Computed values

r2SCAN+rVV10 run on Fm-3m CaF2(110) on P-4m2 InGaP2(112) [zincblende (110)] finished: ideal work of separation = 0.85 J m-2, d_min (film–substrate) = 1.99 Å, interface dipole barrier = -2.15 eV
r2SCAN+rVV10 with HSE06 band edges run on F-43m niobium iron antimonide (110) grown on F-43m beryllium sulfide (110) finished: valence-band edge of NbFeSb above that of BeS = 1.83 eV, conduction-band edge of NbFeSb above that of BeS = -1.00 eV
a dielectric-dependent hybrid + spin-orbit coupling run on barium zirconate/barium stannate interface (substrate: BaSnO3(001)) finished: valence-band edge of BaZrO3 above that of BaSnO3 = 0.110 eV, calculated band gap E_g of BaZrO3 = 5.264 eV, calculated band gap E_g of BaSnO3 = 3.031 eV
r²SCAN run on zinc telluride (110) with an YAu overlayer finished: interfacial energy γ = -0.47 J m-2
r2SCAN with HSE06 band edges run on MgGa2 on GaN(0001) (remark: this method failed its lab check) finished: Φ_Bn = 0.84 eV, Φ_Bp = 2.32 eV
r2SCAN+rVV10 run on Fd-3m dititanium carbide (111) deposited on Immm LiC(112) finished: d_min (film–substrate) = 2.09 Å, interface dipole barrier = 1.96 eV
r2SCAN+rVV10 run on P6/mmm SrPd5(10-10) on Pnma CaZrO3(010) (remark: this method failed a lab check: work of separation) finished: ideal work of separation = 1.35 J m-2
r2SCAN+rVV10 with HSE06 band edges run on R-3m Ti5Al2C3(0001) on P42/nmc zirconia(001) (remark: this method failed a lab check: a barrier's change between two metals on one substrate) finished: Φ_Bn = 0.63 eV, Φ_Bp = 5.07 eV
HSE06 run on F-43m gallium phosphide (110) grown on P-4m2 AlGaAs2(100) [zincblende (110)], coincidence cell 3 (remark: this method missed its lab check) finished: valence-band edge of GaP above that of AlGaAs2 = -0.25 eV, conduction-band edge of GaP above that of AlGaAs2 = 0.20 eV
HSE06 run on Sc in place of Ga or In at the interface of In0.25Ga0.75N on GaN(0001), 2.85×10¹⁴ per cm² (remark: a nearly equal site gives another shift) finished: E(solute at interface) − E(solute in bulk GaN) = -0.09 eV, E(solute at interface) − E(solute in bulk In0.25Ga0.75N) = -0.02 eV, impurity transfer energy from bulk GaN to bulk In0.25Ga0.75N = -0.07 eV, shift in band alignment of In0.25Ga0.75N with respect to GaN = 0.13 eV
r²SCAN run on substitutional Al on the Si site at the TiN(111)/4H-SiC(0001) interface, areal density 0.76 × 10¹⁴ cm⁻² (remark: the reference site may not be converged; an idealized interface; this method failed its lab check on Si and Ge) finished: segregation energy from bulk 4H-SiC = -0.51 eV
r2SCAN+rVV10 run on Fd-3m Pd13Te3(100) deposited on Pnnm platinum digermanide (101) finished: ideal work of separation = 2.72 J m-2, d_min (film–substrate) = 2.39 Å, ΔΦ (Pd13Te3 relative to PtGe2) = 0.11 eV
r2SCAN+rVV10 run on Fm-3m ThSe(100) on Pm-3m SrTiO3(100) finished: d_min (film–substrate) = 2.24 Å, interface dipole barrier = -1.39 eV
HSE06 run on I-42d zinc germanium arsenide (110) grown on P-4m2 AlInAs2(112) [zincblende (110)], coincidence cell 2 (remark: not checked against measurements) finished: valence-band edge of ZnGeAs2 above that of AlInAs2 = 0.23 eV, conduction-band edge of ZnGeAs2 above that of AlInAs2 = -0.13 eV
r2SCAN+rVV10 with HSE06 band edges run on Fd-3m magnesium aluminate (111) grown on P63/mmc molybdenum diselenide (0001) finished: valence-band edge of MgAl2O4 above that of MoSe2 = -0.49 eV, conduction-band edge of MgAl2O4 above that of MoSe2 = 5.38 eV
HSE06 + spin-orbit coupling run on In0.25Ga0.75As0.625P0.375/InxGa1−xAs (x = 0.3125) interface (substrate: In0.6875Ga0.3125P(001)) finished: conduction-band edge of In0.3125Ga0.6875As above that of In0.25Ga0.75As0.625P0.375 = -0.250 eV, valence-band edge of In0.25Ga0.75As0.625P0.375 above that of In0.3125Ga0.6875As = -0.146 eV, calculated band gap E_g of In0.25Ga0.75As0.625P0.375 = 1.218 eV, calculated band gap E_g of In0.3125Ga0.6875As = 0.822 eV
r2SCAN with HSE06 band edges run on Nb on H-terminated diamond(110) (remark: this method failed its lab check) finished: Φ_Bn = 4.69 eV, Φ_Bp = 0.60 eV
r2SCAN+rVV10 run on Cu(111) on TaN(11−20) (ε-TaN structure) finished: ideal work of separation = 2.04 J m-2, work of adhesion (capped at twice the metal surface energy) = 2.04 J m-2, contact angle = 84 deg, interface spacing = 1.98 Å
HSE06 + spin-orbit coupling run on InAs/GaAs0.0625Sb0.9375 on InAs(001) finished: conduction-band edge of GaAs0.0625Sb0.9375 above that of InAs = 0.802 eV, valence-band edge of InAs above that of GaAs0.0625Sb0.9375 = -0.555 eV, calculated band gap E_g of InAs = 0.300 eV, calculated band gap E_g of GaAs0.0625Sb0.9375 = 0.548 eV
r2SCAN+rVV10 run on Y(0001) on GaN(10−10) (wurtzite structure) finished: interface spacing = 1.96 Å
r2SCAN+rVV10 with HSE06 band edges run on P4/mmm PdHg(101) on Pnnm PtO2(110) (remark: this method failed a lab check: a barrier's change between two metals on one substrate) finished: Φ_Bn = 0.98 eV, Φ_Bp = 1.14 eV
r2SCAN+rVV10 run on F-43m BeSe(100) on P63mc BeO(10-10) finished: ideal work of separation = 0.76 J m-2, d_min (film–substrate) = 1.60 Å, interface dipole barrier = 1.65 eV
r2SCAN+rVV10 run on I4/mmm tungsten disilicide (001) deposited on P63mc cadmium selenide (11-20) finished: d_min (film–substrate) = 2.38 Å, interface dipole barrier = -0.19 eV
r2SCAN with HSE06 band edges run on a-ZrO2 covered by crystalline Ta3Pt, with 2 interfacial O atoms per nm² (remark: a learned potential made the glass; doubtful) finished: Φ_Bp = 3.968 eV